Relaxed structures from a DFT study of the reaction O-H* + SiH3Cl → O-SiH3* + HCl (first ligand exchange) on hydroxylated monoclinic HfO2(-111), with 2.3 terminal OH and 2.3 bridging OH per nm²

They can include metastable forms, forms that only their symmetry keeps from distorting, and reference structures, such as a clean host or a free molecule. Many lattices were held, and may come from another functional. Learned potentials proposed many of the starting structures, and made any amorphous part.

A slab (1 Cl, 15 H, 36 Hf, 78 O and 1 Si atoms), relaxed in r2SCAN+rVV10 with the first 45 atoms held:
131
Lattice="11.8704 0 0 -4.9449 11.0328 0 0 0 27.5" pbc="T T F"
H 5.751 0.775 6.004
H 0.148 4.439 6
H 6.411 8.122 6.001
O 6.536 0.742 6.556
O 0.933 4.409 6.553
O 7.196 8.091 6.554
H 7.313 2.317 6.789
H 1.708 5.995 6.787
H -3.897 9.674 6.787
O 7.827 3.063 7.194
O 2.221 6.74 7.193
O -3.384 10.418 7.194
O 10.59 0.437 7.717
O 4.985 4.115 7.717
O -0.62 7.793 7.717
O 4.18 0.523 7.891
O -1.425 4.201 7.891
O 4.84 7.878 7.891
O 1.743 1.992 8.309
Hf 9.5 2.307 8.263
O 8.008 5.67 8.308
Hf 3.895 5.984 8.263
O 2.403 9.348 8.307
Hf -1.71 9.662 8.263
Hf 6.26 0.164 8.485
O 8.253 0.694 8.528
Hf 3.756 2.563 8.468
Hf 0.655 3.841 8.484
O 2.648 4.372 8.528
Hf -1.849 6.241 8.467
Hf 6.92 7.519 8.484
O -2.957 8.05 8.527
Hf 4.416 9.918 8.467
Hf 0.508 0.409 8.787
Hf 6.774 4.087 8.787
Hf 1.168 7.764 8.787
O 5.817 2.115 9.188
O 0.213 5.793 9.187
O 6.478 9.47 9.187
O -0.555 2.245 9.378
O 5.71 5.923 9.378
O 0.105 9.6 9.378
O 8.502 3.201 9.728
O 2.897 6.879 9.728
O -2.708 10.556 9.728
O 3.712 2.79 10.427
O -1.908 6.462 10.439
O 4.375 10.134 10.443
O 6.622 0.146 10.793
O 1.002 3.848 10.77
O 7.291 7.527 10.809
O 0.201 0.289 10.948
O 6.472 3.977 10.939
O 0.861 7.662 10.946
Hf 5.498 1.978 11.289
Hf -0.121 5.663 11.292
Hf 6.157 9.336 11.296
O 4.216 0.42 11.544
Hf -0.271 2.292 11.531
Hf 6.003 5.969 11.54
O -1.394 4.083 11.579
O 4.884 7.769 11.564
Hf 0.376 9.647 11.585
O 9.631 1.66 11.707
O 4.039 5.373 11.704
Hf 2.904 7.181 11.749
O -1.598 9.042 11.7
Hf -2.694 10.876 11.732
Hf 8.509 3.476 11.756
Hf 8.354 0.103 11.998
Hf 2.757 3.813 11.959
Hf -2.837 7.464 12.028
O 1.758 1.84 12.299
O 8.022 5.456 12.35
O 2.423 9.153 12.355
O 7.227 1.937 12.518
O 1.634 5.64 12.491
O -3.968 9.319 12.58
O 4.546 2.986 12.835
O -1.093 6.619 12.859
O 5.192 10.257 12.892
O -0.272 2.594 13.554
O 6.034 6.345 13.579
O 0.404 9.992 13.6
O -2.364 10.993 13.823
O 8.802 3.507 13.915
O 3.239 7.223 13.904
O 2.444 3.7 14.046
O -3.236 7.301 14.135
O 3.088 11.019 14.096
Hf 1.478 1.744 14.454
Hf 7.761 5.346 14.483
Hf 2.101 9.058 14.479
Hf -3.532 9.39 14.726
O 0.233 0.153 14.831
O 5.558 1.385 14.836
Hf 7.556 1.901 14.823
Hf 4.498 3.228 14.794
O 0.011 5.047 14.775
Hf 1.998 5.621 14.786
Hf -1.116 6.842 14.845
Hf 5.168 10.584 14.841
O 0.923 7.443 14.906
Hf -1.262 3.457 15.048
O 6.509 3.763 14.973
Hf 5.013 7.18 15.047
O -1.502 8.838 15.017
Hf -0.74 10.85 15.144
O 6.387 8.809 15.151
O 9.665 1.558 15.426
O 4.088 5.298 15.409
O 3.918 9.02 15.544
O 3.235 1.773 15.561
O -2.363 5.273 15.595
O 0.425 2.691 16.094
O 6.661 6.254 16.125
O 0.965 9.96 16.178
O -2.566 10.39 16.419
H 0.95 3.444 16.483
H 1.488 10.692 16.601
O 7.312 1.262 16.745
O 1.753 4.977 16.701
H 1.951 0.091 16.876
H 0.168 8.553 17.121
H 2.552 4.949 17.236
H 8.119 1.219 17.267
Cl -0.487 7.515 17.615
Si 6.471 5.825 17.699
H 6.248 4.367 17.861
H 5.263 6.554 18.19
H 7.647 6.242 18.496

A slab (1 Cl, 15 H, 36 Hf, 78 O and 1 Si atoms), relaxed in r2SCAN+rVV10 with the first 45 atoms held:
131
Lattice="11.8704 0 0 -4.9449 11.0328 0 0 0 27.5" pbc="T T F"
H 5.751 0.775 6.004
H 0.148 4.439 6
H 6.411 8.122 6.001
O 6.536 0.742 6.556
O 0.933 4.409 6.553
O 7.196 8.091 6.554
H 7.313 2.317 6.789
H 1.708 5.995 6.787
H -3.897 9.674 6.787
O 7.827 3.063 7.194
O 2.221 6.74 7.193
O -3.384 10.418 7.194
O 10.59 0.437 7.717
O 4.985 4.115 7.717
O -0.62 7.793 7.717
O 4.18 0.523 7.891
O -1.425 4.201 7.891
O 4.84 7.878 7.891
O 1.743 1.992 8.309
Hf 9.5 2.307 8.263
O 8.008 5.67 8.308
Hf 3.895 5.984 8.263
O 2.403 9.348 8.307
Hf -1.71 9.662 8.263
Hf 6.26 0.164 8.485
O 8.253 0.694 8.528
Hf 3.756 2.563 8.468
Hf 0.655 3.841 8.484
O 2.648 4.372 8.528
Hf -1.849 6.241 8.467
Hf 6.92 7.519 8.484
O -2.957 8.05 8.527
Hf 4.416 9.918 8.467
Hf 0.508 0.409 8.787
Hf 6.774 4.087 8.787
Hf 1.168 7.764 8.787
O 5.817 2.115 9.188
O 0.213 5.793 9.187
O 6.478 9.47 9.187
O -0.555 2.245 9.378
O 5.71 5.923 9.378
O 0.105 9.6 9.378
O 8.502 3.201 9.728
O 2.897 6.879 9.728
O -2.708 10.556 9.728
O 3.702 2.78 10.429
O -1.906 6.446 10.439
O 4.372 10.128 10.441
O 6.617 0.145 10.791
O 0.999 3.843 10.781
O 7.286 7.523 10.805
O 0.21 0.291 10.946
O 6.465 3.975 10.934
O 0.859 7.658 10.947
Hf 5.497 1.986 11.287
Hf -0.128 5.67 11.329
Hf 6.144 9.33 11.279
Hf -0.267 2.289 11.538
Hf 6 5.969 11.536
O 4.223 0.42 11.567
O -1.391 4.08 11.601
O 4.876 7.772 11.573
Hf 0.382 9.637 11.579
O 9.631 1.657 11.689
O 4.031 5.371 11.693
O -1.604 9.049 11.704
Hf -2.675 10.894 11.73
Hf 8.511 3.472 11.75
Hf 2.899 7.176 11.753
Hf 8.356 0.104 11.995
Hf 2.75 3.811 11.971
Hf -2.797 7.426 12.016
O 1.761 1.834 12.319
O 8.019 5.45 12.338
O 2.424 9.156 12.347
O 7.227 1.935 12.5
O 1.632 5.634 12.504
O -3.97 9.313 12.539
O 4.537 2.997 12.834
O -1.085 6.64 12.895
O 5.226 10.284 12.893
O -0.28 2.552 13.57
O 6.021 6.338 13.567
O 0.36 9.924 13.6
O 8.795 3.483 13.894
O 3.216 7.206 13.912
O -2.392 10.987 13.871
O 2.426 3.69 14.066
O -3.229 7.294 14.118
O 3.098 11.024 14.08
Hf 1.472 1.735 14.493
Hf 7.746 5.332 14.467
Hf 2.1 9.048 14.489
Hf -3.618 9.339 14.558
O 5.573 1.405 14.775
Hf 7.574 1.917 14.795
Hf 4.483 3.231 14.794
O -0.028 5.075 14.796
Hf 1.954 5.628 14.803
O 6.495 3.764 14.946
O 0.886 7.461 14.929
Hf 5.159 10.58 14.852
O 0.272 0.107 14.977
Hf -1.268 3.467 15.049
Hf -1.16 6.887 15.016
Hf 4.992 7.156 15.043
O 6.362 8.778 15.096
Hf -0.646 10.869 15.137
O -1.716 8.974 15.231
O 9.661 1.55 15.424
O 4.077 5.281 15.403
O 3.932 9.018 15.531
O 3.248 1.729 15.572
O 9.467 5.232 15.555
O 0.414 2.713 16.096
O 6.661 6.249 16.105
O 1.142 10.072 16.059
H 0.934 3.465 16.5
H 1.644 10.813 16.49
O 7.301 1.376 16.745
O 1.75 4.96 16.705
H 8.103 1.352 17.276
H 2.54 4.94 17.252
O -1.307 10.455 17.27
H -1.182 9.48 17.407
Cl -1.027 7.229 17.51
Si 6.391 5.848 17.675
H 6.097 4.402 17.84
H -0.882 10.906 18.009
H 5.174 6.626 18.071
H 7.532 6.24 18.53

A slab (1 Cl, 15 H, 36 Hf, 78 O and 1 Si atoms), relaxed in r2SCAN+rVV10 with the first 45 atoms held:
131
Lattice="11.8704 0 0 -4.9449 11.0328 0 0 0 27.5" pbc="T T F"
H 5.751 0.775 6.004
H 0.148 4.439 6
H 6.411 8.122 6.001
O 6.536 0.742 6.556
O 0.933 4.409 6.553
O 7.196 8.091 6.554
H 7.313 2.317 6.789
H 1.708 5.995 6.787
H -3.897 9.674 6.787
O 7.827 3.063 7.194
O 2.221 6.74 7.193
O -3.384 10.418 7.194
O 10.59 0.437 7.717
O 4.985 4.115 7.717
O -0.62 7.793 7.717
O 4.18 0.523 7.891
O -1.425 4.201 7.891
O 4.84 7.878 7.891
O 1.743 1.992 8.309
Hf 9.5 2.307 8.263
O 8.008 5.67 8.308
Hf 3.895 5.984 8.263
O 2.403 9.348 8.307
Hf -1.71 9.662 8.263
Hf 6.26 0.164 8.485
O 8.253 0.694 8.528
Hf 3.756 2.563 8.468
Hf 0.655 3.841 8.484
O 2.648 4.372 8.528
Hf -1.849 6.241 8.467
Hf 6.92 7.519 8.484
O -2.957 8.05 8.527
Hf 4.416 9.918 8.467
Hf 0.508 0.409 8.787
Hf 6.774 4.087 8.787
Hf 1.168 7.764 8.787
O 5.817 2.115 9.188
O 0.213 5.793 9.187
O 6.478 9.47 9.187
O -0.555 2.245 9.378
O 5.71 5.923 9.378
O 0.105 9.6 9.378
O 8.502 3.201 9.728
O 2.897 6.879 9.728
O -2.708 10.556 9.728
O 3.701 2.777 10.428
O -1.908 6.445 10.44
O 4.371 10.123 10.44
O 6.615 0.147 10.788
O 0.999 3.84 10.78
O 7.286 7.523 10.809
O 0.21 0.29 10.946
O 6.467 3.975 10.933
O 0.859 7.657 10.945
Hf 5.496 1.985 11.288
Hf -0.128 5.669 11.325
Hf 6.146 9.331 11.284
Hf -0.267 2.287 11.542
Hf 6 5.965 11.536
O 4.221 0.421 11.572
O -1.388 4.08 11.609
O 4.881 7.772 11.591
Hf 0.383 9.638 11.573
O 9.629 1.661 11.68
Hf 8.512 3.473 11.749
O 4.027 5.37 11.681
Hf 2.898 7.175 11.749
O -1.602 9.048 11.7
Hf -2.679 10.888 11.734
Hf 8.356 0.108 11.991
Hf 2.75 3.808 11.97
Hf -2.801 7.43 12.019
O 1.759 1.829 12.324
O 8.023 5.45 12.343
O 2.427 9.157 12.341
O 7.228 1.938 12.5
O 1.632 5.631 12.501
O -3.968 9.313 12.552
O 4.541 3.004 12.833
O -1.083 6.642 12.889
O 5.224 10.308 12.881
O -0.288 2.535 13.577
O 6.005 6.282 13.571
O 0.372 9.937 13.589
O 8.793 3.486 13.9
O 3.212 7.203 13.901
O -2.403 10.981 13.882
O 2.424 3.683 14.062
O -3.235 7.291 14.121
O 3.098 11.026 14.078
Hf 1.465 1.728 14.502
Hf 7.742 5.325 14.471
Hf 2.1 9.05 14.482
Hf -3.611 9.331 14.589
O 5.574 1.409 14.767
Hf 7.574 1.919 14.802
Hf 4.484 3.233 14.795
O -0.028 5.066 14.784
Hf 1.953 5.62 14.793
Hf 5.151 10.576 14.841
O 0.894 7.455 14.906
O 0.272 0.091 15.013
O 6.494 3.771 14.977
Hf -1.145 6.888 14.994
Hf 4.973 7.144 15.022
O 6.321 8.765 14.99
Hf -1.272 3.467 15.054
Hf -0.64 10.87 15.125
O -1.667 8.959 15.18
O 9.658 1.553 15.424
O 4.067 5.279 15.402
O 3.921 9.015 15.534
O 3.25 1.73 15.571
O 9.467 5.249 15.565
O 0.411 2.714 16.099
O 6.686 6.336 16.117
O 1.132 10.068 16.055
H 0.933 3.47 16.499
H 1.636 10.804 16.491
O 7.3 1.358 16.744
O 1.743 4.947 16.697
H -3.64 8.303 16.804
H 2.535 4.925 17.241
O -1.35 10.429 17.237
H 8.102 1.328 17.275
Si 7.283 7.262 17.331
H -1.171 9.463 17.393
Cl -0.92 7.245 17.5
H 6.144 8.011 17.929
H -1.014 10.918 17.996
H 7.981 6.456 18.347

A slab (1 Cl, 15 H, 36 Hf, 78 O and 1 Si atoms), relaxed in r2SCAN+rVV10 with the first 45 atoms held:
131
Lattice="11.8704 0 0 -4.9449 11.0328 0 0 0 27.5" pbc="T T F"
H 5.751 0.775 6.004
H 0.148 4.439 6
H 6.411 8.122 6.001
O 6.536 0.742 6.556
O 0.933 4.409 6.553
O 7.196 8.091 6.554
H 7.313 2.317 6.789
H 1.708 5.995 6.787
H -3.897 9.674 6.787
O 7.827 3.063 7.194
O 2.221 6.74 7.193
O -3.384 10.418 7.194
O 10.59 0.437 7.717
O 4.985 4.115 7.717
O -0.62 7.793 7.717
O 4.18 0.523 7.891
O -1.425 4.201 7.891
O 4.84 7.878 7.891
O 1.743 1.992 8.309
Hf 9.5 2.307 8.263
O 8.008 5.67 8.308
Hf 3.895 5.984 8.263
O 2.403 9.348 8.307
Hf -1.71 9.662 8.263
Hf 6.26 0.164 8.485
O 8.253 0.694 8.528
Hf 3.756 2.563 8.468
Hf 0.655 3.841 8.484
O 2.648 4.372 8.528
Hf -1.849 6.241 8.467
Hf 6.92 7.519 8.484
O -2.957 8.05 8.527
Hf 4.416 9.918 8.467
Hf 0.508 0.409 8.787
Hf 6.774 4.087 8.787
Hf 1.168 7.764 8.787
O 5.817 2.115 9.188
O 0.213 5.793 9.187
O 6.478 9.47 9.187
O -0.555 2.245 9.378
O 5.71 5.923 9.378
O 0.105 9.6 9.378
O 8.502 3.201 9.728
O 2.897 6.879 9.728
O -2.708 10.556 9.728
O 3.7 2.765 10.432
O -1.907 6.452 10.434
O 4.366 10.124 10.435
O 6.61 0.147 10.788
O 1.005 3.831 10.777
O 7.277 7.516 10.792
O 0.208 0.294 10.942
O 6.47 3.975 10.935
O 0.862 7.657 10.94
Hf 5.493 1.977 11.292
Hf -0.116 5.657 11.29
Hf 6.152 9.337 11.294
Hf -0.269 2.28 11.538
Hf 5.996 5.959 11.538
O 4.224 0.413 11.613
O -1.385 4.088 11.598
O 4.886 7.769 11.605
Hf 0.388 9.636 11.577
O 9.628 1.675 11.682
Hf 8.511 3.484 11.747
O 4.023 5.366 11.676
Hf 2.901 7.178 11.747
O -1.593 9.038 11.686
Hf -2.689 10.856 11.754
Hf 8.355 0.112 11.987
Hf 2.755 3.806 11.971
Hf -2.849 7.468 11.99
O 1.77 1.802 12.34
O 8.033 5.466 12.338
O 2.431 9.154 12.345
O 7.233 1.945 12.503
O 1.627 5.637 12.492
O -3.966 9.315 12.537
O 4.548 3.008 12.832
O -1.074 6.668 12.844
O 5.2 10.332 12.847
O -0.274 2.566 13.561
O 6.002 6.238 13.571
O 0.374 9.882 13.606
O 8.8 3.52 13.91
O 3.205 7.197 13.91
O -2.382 10.912 13.946
O 2.427 3.687 14.052
O -3.215 7.316 14.09
O 3.09 11.015 14.079
Hf 1.467 1.711 14.484
Hf 7.747 5.344 14.475
Hf 2.114 9.04 14.497
O -0.012 5.061 14.748
O 5.575 1.397 14.776
Hf 7.583 1.916 14.806
Hf 4.492 3.237 14.793
Hf 1.975 5.61 14.8
Hf -1.124 6.877 14.809
O 6.292 8.74 14.803
Hf -3.599 9.306 14.753
Hf 5.158 10.565 14.808
O 0.237 0.111 14.894
Hf -1.264 3.463 15.038
O 6.512 3.762 14.974
Hf 4.991 7.161 15.017
O 0.898 7.437 14.992
Hf -0.61 10.845 15.146
O -1.579 8.865 15.31
O 9.666 1.563 15.393
O 4.057 5.264 15.414
O 3.934 9.009 15.546
O 3.239 1.76 15.563
O -2.357 5.315 15.573
O 0.415 2.706 16.09
O 6.652 6.283 16.093
O 1.146 10.044 16.073
H 0.935 3.462 16.486
H 1.631 10.772 16.537
O 7.323 1.368 16.743
O 1.705 4.982 16.72
H 8.12 1.333 17.281
H 2.499 4.951 17.263
Cl -3.862 9.217 17.264
O -1.312 10.84 17.276
H 3.179 0.654 17.406
H -1.988 10.141 17.46
Si 6.451 5.891 17.681
H 6.081 4.459 17.829
H 5.311 6.724 18.164
H 7.669 6.174 18.466

A slab (1 Cl, 15 H, 36 Hf, 78 O and 1 Si atoms), relaxed in r2SCAN+rVV10 with the first 45 atoms held:
131
Lattice="11.8704 0 0 -4.9449 11.0328 0 0 0 27.5" pbc="T T F"
H 5.751 0.775 6.004
H 0.148 4.439 6
H 6.411 8.122 6.001
O 6.536 0.742 6.556
O 0.933 4.409 6.553
O 7.196 8.091 6.554
H 7.313 2.317 6.789
H 1.708 5.995 6.787
H -3.897 9.674 6.787
O 7.827 3.063 7.194
O 2.221 6.74 7.193
O -3.384 10.418 7.194
O 10.59 0.437 7.717
O 4.985 4.115 7.717
O -0.62 7.793 7.717
O 4.18 0.523 7.891
O -1.425 4.201 7.891
O 4.84 7.878 7.891
O 1.743 1.992 8.309
Hf 9.5 2.307 8.263
O 8.008 5.67 8.308
Hf 3.895 5.984 8.263
O 2.403 9.348 8.307
Hf -1.71 9.662 8.263
Hf 6.26 0.164 8.485
O 8.253 0.694 8.528
Hf 3.756 2.563 8.468
Hf 0.655 3.841 8.484
O 2.648 4.372 8.528
Hf -1.849 6.241 8.467
Hf 6.92 7.519 8.484
O -2.957 8.05 8.527
Hf 4.416 9.918 8.467
Hf 0.508 0.409 8.787
Hf 6.774 4.087 8.787
Hf 1.168 7.764 8.787
O 5.817 2.115 9.188
O 0.213 5.793 9.187
O 6.478 9.47 9.187
O -0.555 2.245 9.378
O 5.71 5.923 9.378
O 0.105 9.6 9.378
O 8.502 3.201 9.728
O 2.897 6.879 9.728
O -2.708 10.556 9.728
O 3.7 2.764 10.432
O -1.906 6.452 10.435
O 4.366 10.124 10.435
O 6.61 0.147 10.788
O 1.005 3.831 10.777
O 7.276 7.516 10.792
O 0.208 0.293 10.942
O 6.47 3.976 10.936
O 0.862 7.657 10.94
Hf 5.494 1.977 11.291
Hf -0.116 5.658 11.29
Hf 6.152 9.337 11.293
Hf -0.268 2.28 11.537
Hf 5.996 5.96 11.542
O 4.224 0.413 11.613
O -1.385 4.088 11.597
O 4.886 7.769 11.604
Hf 0.387 9.636 11.577
O 9.628 1.675 11.683
Hf 8.511 3.485 11.747
O 4.023 5.367 11.676
Hf 2.902 7.178 11.747
O -1.593 9.038 11.685
Hf -2.689 10.855 11.754
Hf 8.356 0.112 11.986
Hf 2.755 3.806 11.97
Hf -2.849 7.468 11.991
O 1.771 1.801 12.339
O 8.034 5.466 12.339
O 2.43 9.154 12.345
O 7.233 1.946 12.503
O 1.628 5.638 12.493
O -3.967 9.313 12.537
O 4.55 3.009 12.83
O -1.073 6.669 12.844
O 5.198 10.329 12.847
O -0.274 2.568 13.56
O 6.003 6.243 13.575
O 0.372 9.881 13.607
O 8.801 3.521 13.91
O 3.208 7.198 13.912
O -2.381 10.91 13.946
O 2.427 3.685 14.05
O -3.212 7.318 14.092
O 3.09 11.017 14.077
Hf 1.469 1.711 14.481
Hf 7.749 5.343 14.476
Hf 2.114 9.041 14.497
O -0.01 5.061 14.746
O 5.577 1.396 14.775
Hf 7.584 1.917 14.805
Hf 4.493 3.236 14.79
Hf 1.977 5.609 14.797
Hf -1.123 6.878 14.809
O 6.293 8.742 14.81
Hf -3.599 9.308 14.754
Hf 5.157 10.568 14.807
O 0.235 0.114 14.88
Hf -1.261 3.464 15.036
O 6.513 3.762 14.979
Hf 4.988 7.166 15.026
O 0.9 7.437 14.992
Hf -0.609 10.846 15.147
O -1.582 8.865 15.32
O 9.667 1.564 15.393
O 4.061 5.259 15.406
O 3.932 9.014 15.545
O 3.241 1.759 15.562
O -2.351 5.314 15.572
O 0.417 2.704 16.088
O 6.671 6.284 16.089
O 1.149 10.047 16.072
H 0.938 3.457 16.486
H 1.634 10.776 16.534
O 7.322 1.368 16.743
O 1.708 4.984 16.718
H 8.118 1.333 17.281
H 2.502 4.954 17.26
Cl -3.868 9.27 17.266
O -1.291 10.846 17.284
H 3.21 0.664 17.418
H -1.98 10.157 17.461
Si 6.279 5.996 17.656
H 5.931 4.572 17.885
H 5.045 6.828 17.863
H 7.332 6.421 18.596

A slab (1 Cl, 15 H, 36 Hf, 78 O and 1 Si atoms), relaxed in r2SCAN+rVV10 with the first 45 atoms held:
131
Lattice="11.8704 0 0 -4.9449 11.0328 0 0 0 27.5" pbc="T T F"
H 5.751 0.775 6.004
H 0.148 4.439 6
H 6.411 8.122 6.001
O 6.536 0.742 6.556
O 0.933 4.409 6.553
O 7.196 8.091 6.554
H 7.313 2.317 6.789
H 1.708 5.995 6.787
H -3.897 9.674 6.787
O 7.827 3.063 7.194
O 2.221 6.74 7.193
O -3.384 10.418 7.194
O 10.59 0.437 7.717
O 4.985 4.115 7.717
O -0.62 7.793 7.717
O 4.18 0.523 7.891
O -1.425 4.201 7.891
O 4.84 7.878 7.891
O 1.743 1.992 8.309
Hf 9.5 2.307 8.263
O 8.008 5.67 8.308
Hf 3.895 5.984 8.263
O 2.403 9.348 8.307
Hf -1.71 9.662 8.263
Hf 6.26 0.164 8.485
O 8.253 0.694 8.528
Hf 3.756 2.563 8.468
Hf 0.655 3.841 8.484
O 2.648 4.372 8.528
Hf -1.849 6.241 8.467
Hf 6.92 7.519 8.484
O -2.957 8.05 8.527
Hf 4.416 9.918 8.467
Hf 0.508 0.409 8.787
Hf 6.774 4.087 8.787
Hf 1.168 7.764 8.787
O 5.817 2.115 9.188
O 0.213 5.793 9.187
O 6.478 9.47 9.187
O -0.555 2.245 9.378
O 5.71 5.923 9.378
O 0.105 9.6 9.378
O 8.502 3.201 9.728
O 2.897 6.879 9.728
O -2.708 10.556 9.728
O 3.695 2.755 10.431
O -1.905 6.432 10.431
O 4.365 10.129 10.439
O 6.61 0.145 10.794
O 1.002 3.828 10.777
O 7.274 7.532 10.788
O 0.207 0.292 10.938
O 6.462 3.969 10.936
O 0.864 7.656 10.941
Hf 5.498 1.981 11.291
Hf -0.107 5.651 11.29
Hf 6.136 9.341 11.286
Hf -0.278 2.277 11.539
Hf 6.002 5.957 11.537
O 4.231 0.409 11.614
O -1.382 4.088 11.621
O 4.882 7.774 11.59
Hf 0.384 9.627 11.58
O 9.62 1.676 11.681
O 4.023 5.363 11.678
O -1.605 9.037 11.682
Hf -2.676 10.872 11.734
Hf 8.503 3.503 11.772
Hf 2.909 7.178 11.761
Hf 8.354 0.117 11.995
Hf 2.755 3.803 11.969
Hf -2.848 7.435 11.968
O 1.761 1.802 12.338
O 8.02 5.476 12.331
O 2.423 9.159 12.354
O 7.228 1.943 12.511
O 1.631 5.632 12.49
O -3.968 9.326 12.54
O 4.538 2.999 12.831
O -1.058 6.68 12.832
O 5.217 10.341 12.865
O -0.295 2.514 13.571
O 5.982 6.266 13.551
O 0.336 9.827 13.623
O 8.789 3.505 13.929
O 3.183 7.205 13.927
O -2.375 10.919 13.915
O 2.405 3.673 14.049
O -3.195 7.325 14.055
O 3.083 11.007 14.085
Hf 1.459 1.717 14.491
Hf 2.131 9.021 14.508
Hf 7.662 5.408 14.594
Hf -3.606 9.316 14.615
O -0.026 5.059 14.704
O 5.56 1.375 14.765
Hf 7.576 1.919 14.8
Hf 4.476 3.232 14.792
Hf 1.973 5.618 14.781
Hf -1.133 6.869 14.798
Hf 5.151 10.569 14.831
O 6.321 8.789 14.866
O 0.281 0.095 15.028
Hf -1.284 3.471 15.021
O 6.483 3.74 14.975
O 0.872 7.44 15.021
Hf 5.072 7.119 15.097
Hf -0.606 10.839 15.134
O 9.659 1.556 15.416
O 4.028 5.235 15.392
O -1.71 8.88 15.439
O 3.223 1.745 15.581
O -2.341 5.333 15.575
O 3.946 9.021 15.572
O 6.653 6.348 16.037
O 0.406 2.723 16.088
O 1.128 10.032 16.083
H 0.919 3.492 16.469
H 1.614 10.774 16.528
O 7.302 1.349 16.738
O 1.676 5.005 16.71
H 2.479 4.953 17.237
H 8.107 1.311 17.263
O -1.249 10.918 17.316
H 3.118 0.664 17.364
Cl -4.115 9.228 17.644
H -1.756 10.138 17.588
H 8.821 6.497 17.692
Si 7.912 7.312 18.508
H 6.555 6.789 18.713
H -3.339 7.621 19.819

A slab (1 Cl, 15 H, 36 Hf, 78 O and 1 Si atoms), relaxed in r2SCAN+rVV10 with the first 45 atoms held:
131
Lattice="11.8704 0 0 -4.9449 11.0328 0 0 0 27.5" pbc="T T F"
H 5.751 0.775 6.004
H 0.148 4.439 6
H 6.411 8.122 6.001
O 6.536 0.742 6.556
O 0.933 4.409 6.553
O 7.196 8.091 6.554
H 7.313 2.317 6.789
H 1.708 5.995 6.787
H -3.897 9.674 6.787
O 7.827 3.063 7.194
O 2.221 6.74 7.193
O -3.384 10.418 7.194
O 10.59 0.437 7.717
O 4.985 4.115 7.717
O -0.62 7.793 7.717
O 4.18 0.523 7.891
O -1.425 4.201 7.891
O 4.84 7.878 7.891
O 1.743 1.992 8.309
Hf 9.5 2.307 8.263
O 8.008 5.67 8.308
Hf 3.895 5.984 8.263
O 2.403 9.348 8.307
Hf -1.71 9.662 8.263
Hf 6.26 0.164 8.485
O 8.253 0.694 8.528
Hf 3.756 2.563 8.468
Hf 0.655 3.841 8.484
O 2.648 4.372 8.528
Hf -1.849 6.241 8.467
Hf 6.92 7.519 8.484
O -2.957 8.05 8.527
Hf 4.416 9.918 8.467
Hf 0.508 0.409 8.787
Hf 6.774 4.087 8.787
Hf 1.168 7.764 8.787
O 5.817 2.115 9.188
O 0.213 5.793 9.187
O 6.478 9.47 9.187
O -0.555 2.245 9.378
O 5.71 5.923 9.378
O 0.105 9.6 9.378
O 8.502 3.201 9.728
O 2.897 6.879 9.728
O -2.708 10.556 9.728
O 3.703 2.769 10.433
O -1.903 6.448 10.433
O 4.36 10.125 10.438
O 6.617 0.146 10.791
O 1.007 3.833 10.777
O 7.271 7.518 10.795
O 0.207 0.297 10.941
O 6.47 3.976 10.941
O 0.864 7.654 10.937
Hf 5.499 1.98 11.294
Hf -0.111 5.655 11.292
Hf 6.135 9.343 11.306
Hf -0.27 2.283 11.539
Hf 0.391 9.634 11.545
O 4.227 0.414 11.597
O -1.386 4.092 11.594
Hf 5.995 5.964 11.554
O 4.879 7.765 11.603
O 9.63 1.677 11.688
Hf 8.511 3.49 11.75
O 4.023 5.363 11.684
O -1.594 9.04 11.671
Hf -2.69 10.867 11.736
Hf 2.905 7.171 11.758
Hf 8.371 0.107 12.005
Hf 2.755 3.8 11.978
Hf -2.846 7.465 11.976
O 1.769 1.808 12.336
O 8.03 5.475 12.34
O 2.415 9.148 12.359
O 7.24 1.944 12.506
O 1.628 5.627 12.501
O -3.969 9.315 12.522
O 4.542 3.001 12.839
O -1.062 6.679 12.846
O 5.193 10.319 12.871
O -0.267 2.59 13.559
O 5.997 6.253 13.592
O 0.347 9.873 13.583
O 8.805 3.529 13.909
O 3.197 7.19 13.925
O -2.379 10.899 13.887
O 2.429 3.67 14.074
O -3.183 7.345 14.078
O 3.075 11.01 14.096
Hf 1.47 1.711 14.485
Hf 7.738 5.348 14.487
Hf 2.117 9.032 14.502
O 5.583 1.384 14.733
O -0.018 5.084 14.746
Hf -3.618 9.334 14.676
O 0.239 0.124 14.838
Hf 7.586 1.924 14.794
Hf 4.489 3.215 14.804
Hf 1.982 5.61 14.805
Hf -1.125 6.888 14.812
O 6.294 8.748 14.821
Hf 5.14 10.579 14.884
Hf -1.262 3.478 15.034
O 6.503 3.75 14.953
O 0.883 7.454 15.005
Hf -0.603 10.835 15.049
Hf 5.005 7.154 15.087
O 9.659 1.585 15.39
O 4.052 5.245 15.406
O -1.65 8.929 15.44
O 3.895 8.995 15.531
O 3.257 1.664 15.564
O -2.35 5.339 15.562
O 0.418 2.709 16.08
O 6.691 6.283 16.055
O 1.062 10.064 16.095
H 0.932 3.456 16.495
H 1.582 10.813 16.501
O 7.297 1.324 16.716
O 1.692 5.002 16.723
O -3.918 9.367 16.883
H 5.792 10.289 16.914
H 7.025 6.428 16.967
H 8.07 1.292 17.289
H 2.466 4.97 17.293
H -3.205 8.878 17.328
H 5.441 8.136 17.351
Si 6.478 9.143 17.744
Cl 7.587 7.355 18.779
H 6.353 9.827 19.041
